When Nb2Ru3Ge2 (space group R3m) is calculated with r²SCAN + spin-orbit coupling, the valence-band spin splitting Δv is 0.00 meV, the valence-band linear Rashba/Dresselhaus spin-splitting coefficient is 0.06 eV Å, the conduction band spin-splitting energy is 0.00 meV and the spin-splitting strength α in the conduction band is 0.05 eV Å.

We ran r²SCAN + spin-orbit coupling on Ag5Au3S4 (space group P1) and found that its valence-band spin splitting Δv is 5 meV, its valence-band linear Rashba/Dresselhaus spin-splitting coefficient is 0.09 eV Å and its conduction band spin-splitting energy is 14 meV.